Simulation summary

Calculations on Re3OsO [P-3m1] with r2SCAN, with independent particles yield a film's extinction coefficient k at 365 nm of 3.14 and a film's refractive index n at 365 nm of 4.25. Calculations on Na2AlTaO5 [Pnma] with r2SCAN yield a net moment of 0.00 μB/atom. With r2SCAN, we obtain for rhombohedral V3GaCoSe8 [R3m, no. 160] a net moment of 0.00 μB/atom. Calculations on cubic TiFeTe [F-43m, no. 216] with r2SCAN yield a bulk modulus of 157 GPa. With Boltzmann transport at a constant relaxation time (r2SCAN's bands fitted to HSE06's, with spin-orbit coupling), we obtain for P4Se3 [R3m] (temperature: 600, bands: hse06, doping: 21) a Seebeck coefficient with 10²¹ holes per cm³ at 600 K from the bands alone of 166 μV/K, a conductivity mass with 10²¹ holes per cm³ at 600 K of 1.48 mₑ, a complexity factor with 10²¹ holes per cm³ at 600 K of 3.7, a peak power factor with holes at 600 K for 10 fs of 52.7 μW/(cm K²), a peak power factor with holes at 600 K for 10 fs along the best axis of 66.5 μW/(cm K²) and a ratio of the best axis's peak power factor with holes at 600 K to the worst axis's at that doping of 2.6. Calculations on cubic Co2NiS4 [Fd-3m, no. 227] with r2SCAN yield a density of 5.04 g/cm³, an energy above competing phases of -1 meV/atom, a cohesive energy of 4.22 eV/atom and a states at Fermi level of 0.43 per eV per atom. With r2SCAN, we obtain for the (100) surface of SnAs2 [Pbam] an ionization energy of 5.19 eV. Calculations on triclinic Bi3La19Sr5S29 [P1, no. 1] with r2SCAN yield an energy of formation of -2.34 eV/atom. With r2SCAN+U, we obtain for orthorhombic PdCu2O3 [Cccm, no. 66] an energy of formation of -0.79 eV/atom. Calculations on the (10-11) surface of Mg3W2Mo3N10 [R3m] with r2SCAN (remark: may be polar) yield a surface energy of 2.99 J/m2. Calculations on orthorhombic TiCs2O3 [Cmce, no. 64] with r2SCAN yield a bulk modulus of 30 GPa. Calculations on monoclinic MoSr3O6 [P21/c, no. 14] with r2SCAN yield a volume of 14.5 Å³/atom. With r2SCAN, we obtain for the (01-18) surface of Y3Zn2Al2Si4As [R3m] a surface energy of 0.78 J/m2. With PBEsol, we obtain for tetragonal Hf4CN3 [P4/mmm, no. 123] an energy of formation of -1.69 eV/atom. Calculations on trigonal AlInTe2ICl [P3m1, no. 156] with r2SCAN+rVV10 with independent particles and HSE06's gap, at long wavelengths yield a long-wave birefringence by independent particles of 0.073 and a long-wave refractive index by independent particles of 2.35. Calculations on Ti3GeO8 [Cmmm] with r2SCANh (remark: without LO-TO splitting) yield a top optical phonon of 836 cm-1.